DFT results

Pca2₁ Hf0.5Zr0.5O2 with 6.25% Ce on the cation sites ((111) film at +3% biaxial strain, one quasi-random Hf15Zr15Ce2O64 cell, uniform polarization reversal with oxygen crossing the cation planes, through Pbcm) was studied in r2SCAN meta-GGA (remark: not checked against measurements), where its barrier height for polarization switching equals 181.7 meV per formula unit, its energy of the switched state referenced to the as-built state, dopants staying on the same sites equals -10.6 meV per formula unit and its half of the polarisation reversal 2P_s along the c-axis equals 78.9 μC cm⁻².
Within DFT (PBEsol), polar orthorhombic (Pca21) HfO2 with Si on 6.25% of the cation sites ((111) film at +1% biaxial strain, one quasi-random Hf30Si2O64 cell, uniform polarization reversal with oxygen crossing the cation planes, through Pbcm) (remark: not checked against measurements) is found to have a barrier height for polarization switching of 206.8 meV per formula unit, an energy of the switched state referenced to the as-built state, dopants staying on the same sites of 4.4 meV per formula unit and a half of the polarisation reversal 2P_s along the c-axis of 82.6 μC cm⁻².
Within DFT-LDA, the noncentrosymmetric orthorhombic Pca2₁ polymorph of HfO2 ((011) film at +2% biaxial strain, uniform polarization reversal with the polar and spacer layers swapping roles) (remark: not checked against measurements) is found to have a barrier height for polarization switching of 86.4 meV per formula unit and a half of the polarisation reversal 2P_s along the c-axis of 52.1 μC cm⁻².
Within r2SCAN meta-GGA, Pca2₁ HfO2 with 3.12% C on the cation sites (stress-free, one quasi-random Hf31CO64 cell, uniform polarization reversal with oxygen crossing the cation planes, through Pbcm) (remark: not checked against measurements) is found to have a barrier height for polarization switching of 233.5 meV per formula unit, an energy of the switched state referenced to the as-built state, dopants staying on the same sites of 0.0 meV per formula unit and a half of the polarisation reversal 2P_s along the c-axis of 71.2 μC cm⁻².
Within r2SCAN+rVV10, polar Pca2₁ ZrO2 containing Mg on 3.12% of cation sites together with compensating O-site vacancies on 1.56% of O sites ((111) film at +1% biaxial strain, one quasi-random Zr31MgO63 cell, uniform polarization reversal with the polar and spacer layers swapping roles) (remark: not checked against measurements) is found to have a barrier height for polarization switching of 38.0 meV per formula unit, an energy of the switched state referenced to the as-built state, dopants staying on the same sites of 16.2 meV per formula unit, a half of the polarisation reversal 2P_s along the c-axis of 47.4 μC cm⁻² and an out-of-plane spontaneous polarisation of 27.3 μC cm⁻².
polar o-phase HfO2 with Ce on 6.25% of cation sites, the dopants occupying neighbouring cation planes one after another, perpendicular to the Pca2_1 c axis (stress-free, Hf30Ce2O64 cell, uniform polarization reversal with oxygen crossing the cation planes, through Pbcm) was studied in DFT (PBEsol) (remark: not checked against measurements), where its barrier height for polarization switching equals 164.8 meV per formula unit, its energy of the switched state referenced to the as-built state, dopants staying on the same sites equals -0.1 meV per formula unit and its half of the polarisation reversal 2P_s along the c-axis equals 69.2 μC cm⁻².
Within DFT-LDA, Zn/Hf co-substituted wurtzite AlN with cation-site fractions of 16.7% Zn and 16.7% Hf (stress-free, one quasi-random Al32Zn8Hf8N48 cell, uniform polarization reversal through the layered hexagonal structure) (remark: not checked against measurements) is found to have a barrier height for polarization switching of 130.8 meV per formula unit, an energy of the switched state referenced to the as-built state, dopants staying on the same sites of -8.4 meV per formula unit and a half of the polarisation reversal 2P_s along the c-axis of 121.2 μC cm⁻².
wurtzite AlN with Ca on 8.33% of the cation sites and Si on 8.33% of the cation sites ((0001) film at +3% biaxial strain, one quasi-random Al40Ca4Si4N48 cell, lowest unconstrained path found for polarization reversal in 48 formula units) was studied in HSE06 on r2SCAN+rVV10 geometries (remark: not checked against measurements), where its barrier height for polarization switching equals 66.7 meV per formula unit.
Pca2₁ ZrO2 with 18.8% Sn on the cation sites (stress-free, one quasi-random Zr26Sn6O64 cell, lowest unconstrained path found for polarization reversal in 32 formula units) was studied in r2SCAN+rVV10 (remark: not checked against measurements), where its barrier height for polarization switching equals 26.8 meV per formula unit.
wurtzite AlN with Gd on 8.33% of the cation sites ((0001) film at +3% biaxial strain, one quasi-random Al44Gd4N48 cell, uniform polarization reversal through the layered hexagonal structure) was studied in HSE06 on r2SCAN+rVV10 geometries (remark: not checked against measurements), where its barrier height for polarization switching equals 225.2 meV per formula unit.
wurtzite GaN with Y on 33.3% of the cation sites ((0001) film at -3% biaxial strain, one quasi-random Ga32Y16N48 cell, uniform polarization reversal through the layered hexagonal structure) was studied in DFT (PBEsol) (remark: not checked against measurements), where its barrier height for polarization switching equals 410.0 meV per formula unit and its energy of the switched state referenced to the as-built state, dopants staying on the same sites equals 2.6 meV per formula unit.
Within HSE06 on r2SCAN+rVV10 geometries, Ta/N co-substituted polar orthorhombic Hf0.5Zr0.5O2, Ta at 3.12% of the cation sublattice and N at 1.56% of the anion sublattice (stress-free, one quasi-random Zr16Hf15TaO63N cell, uniform polarization reversal with oxygen crossing the cation planes, through Pbcm) (remark: not checked against measurements) is found to have a barrier height for polarization switching of 177.3 meV per formula unit.
Within DFT-LDA, polar Pca2₁ Hf0.5Zr0.5O2 containing Mg on 3.12% of cation sites together with compensating O-site vacancies on 1.56% of O sites ((001) film at -2% biaxial strain, one quasi-random Zr16Hf15MgO63 cell, lowest unconstrained path found for polarization reversal in 32 formula units) (remark: not checked against measurements; the path passes a structure below both polar states) is found to have a barrier height for polarization switching of 30.4 meV per formula unit.
Within HSE06 on r2SCAN+rVV10 geometries, Ca/Ti co-substituted wurtzite GaN with cation-site fractions of 8.33% Ca and 8.33% Ti (stress-free, one quasi-random Ga40Ca4Ti4N48 cell, lowest unconstrained path found for polarization reversal in 48 formula units) (remark: not checked against measurements) is found to have a barrier height for polarization switching of 83.6 meV per formula unit.
wurtzite AlN doped with 16.7% La on the cation sites ((0001) film at 0% biaxial strain, one quasi-random Al40La8N48 cell, uniform polarization reversal through the layered hexagonal structure) was studied in HSE06 on r2SCAN+rVV10 geometries (remark: not checked against measurements), where its barrier height for polarization switching equals 431.5 meV per formula unit.
polar orthorhombic (Pca21) ZrO2 ((001) film at 0% biaxial strain, uniform polarization reversal with the polar and spacer layers swapping roles) was studied in DFT-LDA (remark: not checked against measurements), where its barrier height for polarization switching equals 42.1 meV per formula unit and its half of the polarisation reversal 2P_s along the c-axis equals 56.4 μC cm⁻².
Within r2SCAN+rVV10, wurtzite ZnO doped with 8.33% Cd on the cation sites (stress-free, one quasi-random Zn44Cd4O48 cell, lowest unconstrained path found for polarization reversal in 48 formula units) (remark: not checked against measurements) is found to have a barrier height for polarization switching of 62.6 meV per formula unit.
wurtzite AlN doped with 41.7% Sc on the cation sites ((0001) film at -2% biaxial strain, one quasi-random Al28Sc20N48 cell, lowest unconstrained path found for polarization reversal in 48 formula units) was studied in r2SCAN meta-GGA (remark: not checked against measurements), where its barrier height for polarization switching equals 67.1 meV per formula unit.
polar orthorhombic (Pca21) HfO2 with Sr on 3.12% of the cation sites and compensating vacancies on 1.56% of the O sites (stress-free, one quasi-random Hf31SrO63 cell, lowest unconstrained path found for polarization reversal in 32 formula units) was studied in DFT-LDA (remark: not checked against measurements), where its barrier height for polarization switching equals 54.6 meV per formula unit.
polar Pca2₁ HfO2 containing Mg on 3.12% of cation sites together with compensating O-site vacancies on 1.56% of O sites ((001) film at -2% biaxial strain, one quasi-random Hf31MgO63 cell, uniform polarization reversal with the polar and spacer layers swapping roles) was studied in HSE06 on r2SCAN+rVV10 geometries (remark: not checked against measurements), where its barrier height for polarization switching equals 76.3 meV per formula unit.
polar Pca2₁ Hf0.5Zr0.5O2 containing Sr on 3.12% of cation sites together with compensating O-site vacancies on 1.56% of O sites (stress-free, one quasi-random Zr16Hf15SrO63 cell, uniform polarization reversal through the tetragonal structure) was studied in r2SCAN+rVV10 (remark: not checked against measurements), where its barrier height for polarization switching equals 55.3 meV per formula unit, its energy of the switched state referenced to the as-built state, dopants staying on the same sites equals 29.7 meV per formula unit and its half of the polarisation reversal 2P_s along the c-axis equals 48.4 μC cm⁻².
polar orthorhombic (Pca21) Hf0.5Zr0.5O2 with W on 12.5% of the cation sites and compensating vacancies on 6.25% of the cation sites (stress-free, one quasi-random Zr14Hf12W4O64 cell, lowest unconstrained path found for polarization reversal in 32 formula units) was studied in DFT (PBEsol) (remark: not checked against measurements; the polar phase is strongly distorted), where its barrier height for polarization switching equals 40.5 meV per formula unit.
wurtzite Al0.75Sc0.25N with Y on 16.7% of the cation sites ((0001) film at +1% biaxial strain, one quasi-random Al28Sc12Y8N48 cell, lowest unconstrained path found for polarization reversal in 48 formula units) was studied in HSE06 on r2SCAN+rVV10 geometries (remark: not checked against measurements), where its barrier height for polarization switching equals 40.3 meV per formula unit.
polar Pca2₁ ZrO2 containing Sc on 6.25% of cation sites together with compensating O-site vacancies on 1.56% of O sites ((001) film at -2% biaxial strain, one quasi-random Zr30Sc2O63 cell, uniform polarization reversal with oxygen crossing the cation planes, through Pbcm) was studied in HSE06 on r2SCAN+rVV10 geometries (remark: not checked against measurements; the band's highest image may be no saddle), where its barrier height for polarization switching equals 146.2 meV per formula unit.